Calculated properties

cleavage of the Si–O bond by aqueous H2PO4⁻ in the Si(OSiH3)2(OH)-OH cluster model of SiO2, explicit solvation by 3 further H2O, 1 mol dm⁻³ etchant, associative mechanism as an alternative to the lowest route found / ωB97M-V/C-PCM//B3LYP-D4 (remark: this method missed its lab check) / Gibbs energy barrier at 25 °C (largest rise from the reactants or any minimum reached first) 53.4 kJ/mol
oxidation by aqueous Cl2 of the Si–Si bond in silicon modeled as a Si(SiH3)(OH)2–SiH3 cluster, concerted oxidation with 3 additional explicit waters, etchant concentration 1 mol L⁻¹ / PBE0-D3(BJ)/SMD//B3LYP-D4 (remark: this method missed its lab check) / Gibbs energy barrier at 25 °C (largest rise from the reactants or any minimum reached first) 48.0 kJ/mol / log10 of the Eyring rate per bond in s⁻¹ (25 °C, 1 mol/L of etchant) 4.4
Si–F bond cleavage in Si(OH)3-F by OH⁻ in aqueous solution, A-type (associative) path, +1 explicit H2O, 1 M etchant / ωB97M-V/SMD//B3LYP-D4 (remark: this method missed its lab check; with so few waters the barrier may be far off) / Gibbs energy barrier at 25 °C (largest rise from the reactants or any minimum reached first) 45.6 kJ/mol / log10 of the Eyring rate per bond in s⁻¹ (25 °C, 1 mol/L of etchant) 4.8
the aqueous cleavage of the Si-N bond of Si(CH3)2(NH2)-NHSiH3 (a cluster model of SiCN) by HF with HCl, 3 further explicit waters, etchant at 1 mol/L, its parts already together, associative path / ωB97M-V/SMD//B3LYP-D4 (remark: this method missed its lab check; ωB97M-V's Si-N barriers are far below those from measured etch rates) / Gibbs energy barrier at 25 °C (largest rise from the reactants or any minimum reached first) 33.9 kJ/mol / log10 of the Eyring rate per bond in s⁻¹ (25 °C, 1 mol/L of preassociated etchant) 6.9
cleavage of the W–O bond by HF in water for the WO2(OH)-OWO2OH cluster model of WO3, 6 additional explicit H₂O, etchant at 1 mol L⁻¹, path starting with binding of the new group at the metal center / r²SCAN-D4/SMD//B3LYP-D4 (remark: this method missed its lab check; the metal has fewer neighbors than in many solids, so may react far more easily than its film; the metal may hold too few waters; ωB97M-V's barriers on metals are below measured ones; forms with a further bridge, which can be much lower, were left out) / Gibbs energy barrier at 25 °C (largest rise from the reactants or any minimum reached first) 54.0 kJ/mol / log10 of the Eyring rate per bond in s⁻¹ (25 °C, 1 mol/L of etchant) 3.3
Si(SiH3)3-Br + OH⁻ (Si-Br cleavage in water, cluster model of halogen-etched Si), 4 extra explicit H2O, [etchant] = 1 M, direct route, no adduct / r²SCAN-D4/SMD//B3LYP-D4 (remark: this method missed its lab check; rough, as its top isn't a saddle) / Gibbs energy barrier at 25 °C (largest rise from the reactants or any minimum reached first) 32.2 kJ/mol / log10 of the Eyring rate per bond in s⁻¹ (25 °C, 1 mol/L of etchant) 7.2
aqueous reaction of HF with Si(NH2)3–NH2 (a molecular model of silicon nitride) to cleave the Si–N linkage, 1 M etchant, no further explicit water, associative path / r²SCAN-D4/SMD//B3LYP-D4 (remark: this method missed its lab check; ωB97M-V's Si-N barriers are far below those from measured etch rates) / Gibbs energy barrier at 25 °C (largest rise from the reactants or any minimum reached first) 39.5 kJ/mol / log10 of the Eyring rate per bond in s⁻¹ (25 °C, 1 mol/L of etchant) 5.9
the aqueous cleavage of the Sn-O bond of Sn(OH)3-OSn(OH)2CH3 (a cluster model of a tin-oxo resist) by OH⁻, 3 further explicit waters, etchant at 1 mol/L, hydrolysis / ωB97M-V/C-PCM//B3LYP-D4 (remark: this method missed its lab check; the metal has fewer neighbors than in many solids, so may react far more easily than its film; the metal may hold too few waters; ωB97M-V's barriers on metals are below measured ones; forms with a further bridge, which can be much lower, were left out) / Gibbs energy barrier at 25 °C (largest rise from the reactants or any minimum reached first) 39.2 kJ/mol / log10 of the Eyring rate per bond in s⁻¹ (25 °C, 1 mol/L of etchant) 5.9
reaction of H2PO4⁻(aq) with the low-k SiOCH model cluster Si(CH3)(OH)2-OSi(OH)3 that cleaves the Si–O bond, 3 extra explicit H2O, [etchant] = 1 M, associative pathway / PBE0-D3(BJ)/SMD//B3LYP-D4 (remark: this method missed its lab check) / Gibbs energy barrier at 25 °C (largest rise from the reactants or any minimum reached first) 86.5 kJ/mol / log10 of the Eyring rate per bond in s⁻¹ (25 °C, 1 mol/L of etchant) -2.4
the aqueous cleavage of the Si-O bond of Si(OH)2F-OSi(OH)3 (a cluster model of SiO2) by water, 2 further explicit waters, in pure water, associative path / DLPNO-CCSD(T)/CBS//B3LYP-D4 plus ωB97M-V/SMD solvation (remark: this method missed its lab check) / Gibbs energy barrier at 25 °C (largest rise from the reactants or any minimum reached first) 70.8 kJ/mol / log10 of the Eyring rate per bond in s⁻¹ (25 °C, in pure water) 0.4
Si-N cleavage reaction in silicon nitride wet etching by aqueous HF2⁻ (model cluster SiF3-NHSiH3), explicit solvation by 4 further H2O, 1 mol dm⁻³ etchant, associative mechanism as an alternative to the lowest route found / LC-ωPBE-D3(BJ)/SMD//B3LYP-D4 (remark: this method missed its lab check; ωB97M-V's Si-N barriers are far below those from measured etch rates) / Gibbs energy barrier at 25 °C (largest rise from the reactants or any minimum reached first) 33.8 kJ/mol
aqueous reaction of H3PO4 with SiF3–NHSi(NH2)3 (a molecular model of silicon nitride) to cleave the Si–N linkage, 3 extra explicit H2O, [etchant] = 1 M, associative pathway / PBE0-D3(BJ)/SMD//B3LYP-D4 (remark: this method missed its lab check; ωB97M-V's Si-N barriers are far below those from measured etch rates) / Gibbs energy barrier at 25 °C (largest rise from the reactants or any minimum reached first) 33.6 kJ/mol / log10 of the Eyring rate per bond in s⁻¹ (25 °C, 1 mol/L of etchant) 6.9
oxidation by aqueous H2O2 of the Si–Si bond in silicon modeled as a SiF3–SiH2SiH3 cluster, with 3 extra water molecules treated explicitly, 1 mol L⁻¹ etchant, oxidation via a multistep mechanism / ωB97M-V/SMD//B3LYP-D4 (remark: this method missed its lab check) / Gibbs energy barrier at 25 °C (largest rise from the reactants or any minimum reached first) 58.5 kJ/mol / log10 of the Eyring rate per bond in s⁻¹ (25 °C, 1 mol/L of etchant) 2.5 / log10 of the second-order Eyring rate constant per bond in L mol⁻¹ s⁻¹ (25 °C, dilute limit) 2.5
cleavage of the Hf–O bond by HF in water for the Hf(OH)3-OHf(OH)3 cluster model of HfO2, 2 additional explicit water molecules, 1 M etchant, alternative to the lowest pathway found, incoming group binds to the metal first / ωB97M-V/SMD//B3LYP-D4 (remark: this method missed its lab check; the metal has fewer neighbors than in many solids, so may react far more easily than its film; the metal may hold too few waters; ωB97M-V's barriers on metals are below measured ones; forms with a further bridge, which can be much lower, were left out) / Gibbs energy barrier at 25 °C (largest rise from the reactants or any minimum reached first) 53.6 kJ/mol
aqueous hydrolysis of the Si-O bond of Si(OH)3-OPO(OH)2 (a cluster model of phosphosilicate glass) assisted by H3PO4, explicit solvation by 3 further H2O, 1 mol dm⁻³ etchant, associative mechanism as an alternative to the lowest route found / ωB97M-V/C-PCM//B3LYP-D4 (remark: this method missed its lab check) / Gibbs energy barrier at 25 °C (largest rise from the reactants or any minimum reached first) 84.7 kJ/mol
cleavage of the Si–N bond by aqueous H2PO4⁻ in the Si(CH3)2(NH2)-NHSiH3 cluster model of SiCN, 3 extra explicit H2O, [etchant] = 1 M, associative pathway / r²SCAN-D4/SMD//B3LYP-D4 (remark: this method missed its lab check; ωB97M-V's Si-N barriers are far below those from measured etch rates) / Gibbs energy barrier at 25 °C (largest rise from the reactants or any minimum reached first) 39.0 kJ/mol / log10 of the Eyring rate per bond in s⁻¹ (25 °C, 1 mol/L of etchant) 6.0